Simulation summary

Compound & Space group & Case & Method & Remark & Result \\
\hline
Mg3ZnAl3 & P63/m & (0001) surface, 11.7 Å film & DFT-HSE06 & - & density of states within about 0.2 eV of the Fermi level 0.293 states/eV per atom \\
(100)-oriented PdAuSn6Sb2 surface & No. 5 & thickness t = 5.8 Å & r²SCAN+SOC & - & density of states within about 0.2 eV of the Fermi level 0.437 states/eV per atom \\
(100)-oriented Ca2Pd3 surface & No. 127 & thickness t = 14.0 Å & DFT-HSE06 & - & density of states within about 0.2 eV of the Fermi level 0.266 states/eV per atom \\
MgZr2N & No. 160 & - & DFT (LDA) & - & density of states within about 0.2 eV of the Fermi level 0.727 states/eV per atom; mean Fermi velocity 3.144 10⁵ m/s \\
(110)-oriented La2AsTe surface & No. 123 & thickness t = 15.6 Å & vdW-DF2 & doubtful & density of states within about 0.2 eV of the Fermi level 0.501 states/eV per atom \\
TmCo2Ge2 & No. 139 & - & DFT-r2SCAN & - & density of states within about 0.2 eV of the Fermi level 0.976 states/eV per atom; spin polarisation near the Fermi level -53.99 %; largest spin moment on one atom 1.588 μB \\
RhNiCuGa & - & (110) film, about 8 Å thick & DFT-PBEsol & doubtful & density of states within about 0.2 eV of the Fermi level 0.774 states/eV per atom \\
PtNb2Te6 & No. 12 & atomically thin sheet, 1 monolayer & rVV10 & - & density of states within about 0.2 eV of the Fermi level 0.262 states/eV per atom \\
HfTe2 & No. 166 & atomically thin sheet, 2-layer stack & rev-vdW-DF2 & - & density of states within about 0.2 eV of the Fermi level 0.278 states/eV per atom \\
(110)-oriented VPt8 surface & No. 139 & thickness t = 5.9 Å & DFT-PBEsol & - & density of states within about 0.2 eV of the Fermi level 0.981 states/eV per atom \\
NiAuIn2 & - & (11-20) thin film, thickness ≈ 8 Å & MGGAC & - & density of states within about 0.2 eV of the Fermi level 0.404 states/eV per atom \\
(101)-oriented eta-Mn3N2 surface & - & thickness t = 5.4 Å & DFT-r2SCAN & not the ground state; doubtful: the run may have ended in a false, metastable or unconverged electronic or spin state & density of states within about 0.2 eV of the Fermi level 0.489 states/eV per atom; spin polarisation near the Fermi level 9.95 %; largest spin moment on one atom 3.544 μB \\
Ag2TcI6 & No. 148 & atomically thin sheet, 2-layer stack & DFT-r2SCAN & doubtful: the average over energy may be far from the value at the Fermi level itself, and can even change the other way & density of states within about 0.2 eV of the Fermi level 1.006 states/eV per atom \\
CaRu2CP & Cmcm & (100) surface, 3.8 Å film & DFT-r2SCAN & - & density of states within about 0.2 eV of the Fermi level 0.585 states/eV per atom \\
(100)-oriented FePdP surface & No. 129 & thickness t = 5.4 Å & DFT-PBEsol & - & density of states within about 0.2 eV of the Fermi level 0.928 states/eV per atom; spin polarisation near the Fermi level -34.87 %; largest spin moment on one atom 1.818 μB \\
VPtGa & I4mm & (100) surface, 9.7 Å film & DFT-HSE06 & - & density of states within about 0.2 eV of the Fermi level 0.344 states/eV per atom \\
TiPt & No. 123 & - & DFT-PBEsol & - & density of states within about 0.2 eV of the Fermi level 0.992 states/eV per atom; mean Fermi velocity 4.194 10⁵ m/s \\
Y5Sc4Rh4 & I4/m & (101) surface, 11.8 Å film & DFT-PBEsol & - & density of states within about 0.2 eV of the Fermi level 0.968 states/eV per atom \\
SrRuGe3 & P63/mmc & (10-10) surface, 10.6 Å film & DFT-PBEsol & - & density of states within about 0.2 eV of the Fermi level 0.641 states/eV per atom \\
BaPd2SnSb & P4/nmm & (100) surface, 9.3 Å film & MS-PBEl & - & density of states within about 0.2 eV of the Fermi level 0.654 states/eV per atom \\
(110)-oriented Ni5Ge surface & No. 67 & thickness t = 6.0 Å & DFT-PBEsol & - & density of states within about 0.2 eV of the Fermi level 1.512 states/eV per atom; spin polarisation near the Fermi level -56.13 %; largest spin moment on one atom 0.488 μB \\
(10-11)-oriented AgCu2Al4 surface & No. 166 & thickness t = 12.0 Å & DFT-HSE06 & - & density of states within about 0.2 eV of the Fermi level 0.313 states/eV per atom \\
Nb3WMo2 & - & (001) thin film, t_film ≈ 14 Å, surface ∥ parent {110}_cubic & DFT-HSE06 & - & density of states within about 0.2 eV of the Fermi level 0.702 states/eV per atom \\
CuIrS2 & - & (11-20) thin film, film thickness ~14 Å, plane indexed on the ordered lattice, Ru replacing the outermost Ir atoms & DFT-PBEsol & - & density of states within about 0.2 eV of the Fermi level 0.321 states/eV per atom \\